Computed values

scheelite LaNbO₄, arsenic incorporated on the niobium sublattice (As_Nb), doped with 25% arsenic
functional: HSE06
cell length a: 5.350 angstrom
unit-cell parameter c: 11.69 angstrom
average distance from the dopant site to its 4 nearest neighbors: 1.701 angstrom
lattice volume change on a per-atom basis: -1.157 %

Y5RhPd4 (space group P4/mmm), (101) surface, 13.5 Å film
functional: HSE06
remark: doubtful: it includes the strain energy of another functional's geometry
surface energy γ: 1.4 J m⁻²